Calculated properties

Within RPBE//r²SCAN+rVV10, the reaction Ga* + NH3(g) → Ga(NH3)* at a top Ga atom (originally bonded to 5 F) on GaF3(01-12) at its fivefold site (2.01 nm² cell) (remark: not checked against measurements) is found to have a ligand-uptake reaction energy of -1.66 eV.
Within r²SCAN+rVV10, atomic N adsorbed on hydroxylated α-Al2O3(0001), with 15.3 bridging OH per nm² (coverage 0.73 per nm²) (remark: not checked against measurements; at best metastable, as a reacted form is lower in r2SCAN+rVV10) is found to have an electronic adsorption energy ΔE_ads, exothermic negative of -0.11 eV and an adsorption energy referenced to half a gas-phase N2 molecule of 4.68 eV.
Within rev-vdW-DF2//r²SCAN+rVV10, the ligand transfer O* + Hhfac → O-H* + hfac*, which hands hfac to a top Zn atom (originally bonded to 3 O) on bare wurtzite ZnO(10-10) (1.34 nm² cell) (remark: not checked against measurements; a higher saddle may lie on the way; a lower path may exist; the saddle covers only a later part of the step; the saddle may be that of another motion) is found to have an activation energy referenced to the starting configuration of the path of 0.15 eV, an energy of the TS referenced to the separated reactants of -1.82 eV and an overall barrier height, max(Ej − Ei) for state j after state i of 0.15 eV.
rutile TiO2 ((110) film strained 25% of the way to the lattice of RuO2, space group Cmmm) was studied in HSE06 on r²SCAN+rVV10 geometries (remark: not checked against measurements; its symmetry isn't settled), where its calculated band gap equals 3.39 eV.
the gas-phase reaction Rh(EtCp)(chd) → Rh(chd) + EtCp (chd: 1,3-cyclohexadiene) was studied in r²SCAN+rVV10//PBE0-D3(BJ) (remark: not checked against measurements; a structure keeps a stray imaginary mode), where its ΔH_298K of reaction equals 444.2 kJ mol⁻¹.
the reaction Nb(N(CH3)2)* → Nb(CH3NCH2)* + H* on Si-terminated NbSi2(10-12) was studied in rev-vdW-DF2 (remark: this method puts whole depositions too far uphill), where its reaction energy with each species adsorbed separately equals 0.17 eV.
Within DLPNO-CCSD(T)/CBS//B3LYP-D4 plus ωB97M-V/SMD solvation, the aqueous cleavage of the Mo-O bond of MoO2(OH)-OMoO2OH (a cluster model of MoO3) by OH⁻ (3 further explicit waters, etchant at 1 mol/L, hydrolysis) (remark: this method missed its lab check; the change with temperature is unreliable; the metal has fewer neighbors than in many solids, so may react far more easily than its film; the metal may hold too few waters; ωB97M-V's barriers on metals are below measured ones; forms with a further bridge, which can be much lower, were left out) is found to have a base-10 logarithm of the per-bond Eyring rate in s⁻¹ at 80 °C and an etchant concentration of 1 mol L⁻¹ of 7.4.
Bis(ethylcyclopentadienyl)ruthenium adsorbed on a full inhibitor layer of 1,2,4-triazole (bound by triazole + NH2* → C2H2N3* + NH3; 3.4 per nm²), less one molecule per cell, on amorphous Si3N4 surface with 4.3 NH2 nm⁻² and 4.3 NH nm⁻² (1.16 nm² cell) was studied in r²SCAN+rVV10 (remark: not checked against measurements; one patch of a glass that a learned potential made; the slab has a lower form), where its molecular ΔE_ads (negative for binding) equals -1.12 eV.
Within transition-state theory with Eckart tunneling on PBE0-D3(BJ)//ωB97X-D3(BJ), the gas-phase ligand exchange SiHCl3 + SiH3N(CH3)2 → SiHCl2N(CH3)2 + SiH3Cl (remark: not checked against measurements; part of the path wasn't followed, so the barrier may be higher) is found to have a log₁₀ of the rate coefficient in cm³ molecule⁻¹ s⁻¹ at 100 °C in the high-pressure limit of -22.6, a log₁₀ of the rate coefficient in cm³ molecule⁻¹ s⁻¹ at 200 °C in the high-pressure limit of -21.2, a log₁₀ of the rate coefficient in cm³ molecule⁻¹ s⁻¹ at 300 °C in the high-pressure limit of -20.3 and a log₁₀ of the rate coefficient in cm³ molecule⁻¹ s⁻¹ at 400 °C in the high-pressure limit of -19.6.
Within r²SCAN+rVV10//rev-vdW-DF2, cyclo[CH(SiCl)CHCHCHCH] adsorbed on Mo/Si-terminated tetragonal MoSi2(110) (remark: the same calculation in rev-vdW-DF2 missed its lab check) is found to have an E_f (vs. HCl(g), SiH4(g), CH4(g), H2(g)) of 3.72 eV.
an intermediate of the gas-phase ligand exchange HfCl4 + Al(N(CH3)2)3 → Hf(N(CH3)2)Cl3 + Al(N(CH3)2)2Cl (singlet, with both the old and the new bonds) was studied in ωB97X-D3(BJ), where its molar entropy at 298 K and 1 bar referenced to the isolated reactants equals -193.1 J/(mol K), its r(Hf–N) for the extra bond linking the two reactants equals 2.36 angstrom, its MBO of the extra Hf–N bond between the two reactants equals 0.49 and its Hirshfeld fragment charge (first reactant) equals -0.17 e.
Within DFT (r2SCAN), a Zn atom (bonded to 5 O at 1.94 to 2.24 Å) in amorphous InGaZnO4 (cooled at 270 K/ps) (defect-free, quenched sample 3) (remark: such values missed their lab check; a learned potential made the glass) is found to have a zinc-67 quadrupolar coupling C_Q of 23.9 MHz and an electric field gradient asymmetry parameter of 0.26.
The Co_i defect in titanium carbosilicide in P63/mmc was studied in DFT (r2SCAN) (remark: not checked against measurements), where its solution energy of Co relative to bulk Co equals 0.55 eV.
Within optB88-vdW//rev-vdW-DF2, the decomposition of adsorbed MoO((CH3)3CN) to adsorbed Mo((CH3)3CN) and adsorbed O on Mo(111) (remark: the same calculation in rev-vdW-DF2 missed its lab check) is found to have an activation barrier relative to the adsorbed reactant of 1.15 eV.
Within ωB97X-D3(BJ), gaseous Pt(CO)2(NCMe)⁻ (doublet, in loosely held pieces, anion of: (acetonitrile)dicarbonylplatinum) is found to have a Hirshfeld partial charge on platinum of -0.23 e and a spin population (Hirshfeld) of the platinum atom of 0.17.
Within rev-vdW-DF2//r²SCAN+rVV10, the reaction SiH2Cl* → SiH2* + Cl* (decomposition of an adsorbed fragment; the group's Cl moves to a surface Ge atom that is three or more bonds from its site, and its Si atom bonds to a surface Ge atom that is two bonds from its site) at the two atoms of one dimer (Ge-SiH2Cl and Ge-Cl) on otherwise clean Si(001)-2×1, with its top layer of Ge (2.36 nm² cell) (remark: not checked against measurements; a state with two lone dangling bonds may have a lower, spin-polarized form) is found to have a ΔrE of 0.62 eV.
Within r²SCAN + Boltzmann transport with electron-phonon scattering, L12 Pd3Y (remark: this method missed its lab check) is found to have a phonon-limited electrical resistivity at 295 K of 6.75 micro-ohm cm and an electron mean free path at 295 K, ρλ/ρph of 24.6 nm.
Within DFT (r2SCAN), interstitial O in amorphous Ga-Zn oxide (Ga:Zn = 5:1) (at a site where it rests at charge 0 as a peroxide ion, with O bonded to Ga at 1.93 Å, Ga at 1.95 Å, and O bonded to Ga at 2.02 Å, Ga at 2.04 Å, Fermi level at the conduction band minimum, against ½O2) (remark: a learned potential made the glass; not checked against measurements, and a related check on crystals missed; a single hole may be bound too weakly; one site in one model; includes a lasting rearrangement of the glass) is found to have a formation energy at charge -1 of -0.62 eV.
The reaction Hf(NMe2)4 → HfC8H24N4(H)* (in which the surface's O-H bond parts, with what it took from the surface in brackets; Hf(NMe2)4 = tetrakis(dimethylamido)hafnium) at a full inhibitor layer of butanethiol (bound by BuSH + OH* → C4H9S* + H2O; 3.3 per nm²), less one molecule per cell, on a-HfO2 with an OH site density of 6.7 sites/nm² (1.19 nm² cell) was studied in r²SCAN+rVV10 (remark: not checked against measurements; from a constrained structure, not a true saddle; one patch of a glass that a learned potential made), where its transition-state energy referenced to the reactants at infinite separation equals -1.02 eV and its inhibitor-induced shift in transition-state energy (inhibited minus uninhibited surface, each at its best site) equals 1.43 eV.
Within scalar-relativistic Hartree-Fock, an isolated pair of neutral N and O atoms (lowest electronic state found, spin-unrestricted) (remark: unlike r2SCAN's) is found to have a net number of unpaired electrons at 0.05 Å of 3 and a net number of unpaired electrons at 0.125 Å of 3.
Within r²SCAN+rVV10, the reaction Ru(tmm)(CO)3 → C7H5O3Ru* + H* (by C-H scission; Ru(tmm)(CO)3 = tricarbonyl(trimethylenemethane)ruthenium) at a full inhibitor layer of butanal (bound by butanal → C4H7O* + ½ H2; 4.0 per nm²) on clean tungsten (110) surface (1.48 nm² cell) (remark: not checked against measurements; the inhibitors move aside, over an unknown barrier) is found to have a ΔE, separated reactants → adsorbed products of 1.03 eV.
Interstitial N next to interstitial O in 4H-SiC in P63mc (4H polytype, charge +1, on the C site with 4 Si at 1.89 Å, atom: N with 2 C at 1.44 to 1.49 Å and 1 Si at 1.63 Å, part of the defect) was studied in HSE06 ΔSCF on r²SCAN geometries (remark: such values missed their lab check), where its N 1s XPS chemical shift vs. N on the C site (q = +1) equals -0.86 eV.
Within rev-vdW-DF2, the elementary step Ti(NH3)Br* → TiBr* + NH3* on TiN(100) with mixed N/Ti termination (remark: this method puts whole depositions too far uphill) is found to have a reaction energy with each species adsorbed separately of 0.37 eV.
Ir(acac)(CO) adsorbed on Si-terminated IrSi(011) (axes b < a < c) (acac: acetylacetonate) was studied in r²SCAN+rVV10//rev-vdW-DF2 (remark: the same calculation in rev-vdW-DF2 missed its lab check), where its formation energy ΔEf with respect to solid iridium and gaseous CH4, H2O and H2 equals 5.12 eV.
Within optB88-vdW//rev-vdW-DF2, CH2NH2* → CH2NH* + H* on the Si-terminated CoSi2(111) surface (remark: the same calculation in rev-vdW-DF2 missed its lab check) is found to have an activation barrier relative to the adsorbed reactant of 1.06 eV.
an isolated pair of neutral Pt and Pb atoms (lowest electronic state found, head-on collision, by centre-of-mass energy) was studied in scalar-relativistic Hartree-Fock (remark: not checked against measurements; lacks spin-orbit coupling, which matters here), where its minimum interatomic separation R_min in a collision at 1 eV equals 2.131 angstrom, its minimum interatomic separation R_min in a collision at 3 eV equals 2.016 angstrom, its minimum interatomic separation R_min in a collision at 10 eV equals 1.822 angstrom, its minimum interatomic separation R_min in a collision at 30 eV equals 1.599 angstrom and its minimum interatomic separation R_min in a collision at 100 eV equals 1.320 angstrom.
Within hybrid DFT (HSE06), the As_Si-H_i complex in α-quartz silicon(IV) oxide in P3221 (charge -1, spin 1/2, about C1 symmetry, nucleus: Si with 4 O at 1.58 to 1.63 Å, 2.94 Å from the atom with the most spin) (remark: this charge is never the stable one) is found to have an atomic spin population (Voronoi partitioning) of 0.009 electrons, a local s-channel spin population (PAW-sphere projection) of 0.002 electrons, a Np↑ − Np↓ in the atom's PAW sphere of 0.004 electrons and a d-orbital spin population in the atom's PAW sphere of 0.002 electrons.
the elementary step Mo(NH)Br* → MoBr* + NH* on the Mo/N termination of β-Mo2N(001) was studied in harmonic transition-state theory on rev-vdW-DF2 (remark: this method missed its lab check on barriers; the surface itself rearranges; a much lower path may exist), where its log₁₀ of the forward rate constant kf (s⁻¹) at 200 °C equals -0.7, its log₁₀ of the forward rate constant kf (s⁻¹) at 300 °C equals 1.6, its log₁₀ of the forward rate constant kf (s⁻¹) at 400 °C equals 3.3 and its lg(k_rev/s⁻¹) at 300 °C, site-normalised, unit coverages equals 6.0.
a free-standing rock-salt (Fm-3m) MgO(110) slab with 3 cation layers (bare) was studied in LDA on r²SCAN+rVV10 geometries (remark: not checked against measurements), where its specific surface energy (mean of both faces) equals 2.67 J/m2, its energy relative to the bulk rock salt (Fm-3m) phase equals 1379.2 meV per cation and its magnitude of the vacuum-level step across the film equals 0.00 eV.
Within LC-ωPBE-D3(BJ)/SMD//B3LYP-D4, the reaction of H2O with GeHF(GeH3)2 in water to give GeH4 and GeHF(OH)(GeH3) (undissociated molecules at 1 mol/L in pure water, no explicit solvent) (remark: checked against only a few measurements) is found to have a ΔG of reaction (25 °C) of -13.1 kJ mol⁻¹.
one added water molecule (whole or as two hydroxyls) in amorphous In-Ga-Zn oxide (In:Ga:Zn = 5:1:6) (at a site beside a void where it rests at charge 0 as two hydroxyls, with O bonded to Zn at 2.01 Å, Zn at 2.18 Å, In at 2.21 Å, and O bonded to Ga at 2.04 Å, In at 2.35 Å, Zn at 2.38 Å) was studied in DD-PBE0 (remark: a learned potential made the glass; not checked against measurements, and a related check on crystals missed; one site in one model; includes a lasting rearrangement of the glass), where its energy of two hydroxyls relative to the intact molecule equals -0.53 eV.
Within optB86b-vdW, R-stacked bilayer MoSe2 halfway between the AbA BcB and AbA CaC stackings (under a vertical pressure of 2 GPa, sites lettered from the bottom, anions in capitals) (remark: not checked against measurements; sensitive to the choice of valence shells) is found to have a relative stacking enthalpy (AbA BcB set to zero) of 30.17 meV per unit cell and a van der Waals gap (distance between facing atomic planes) of 3.066 angstrom.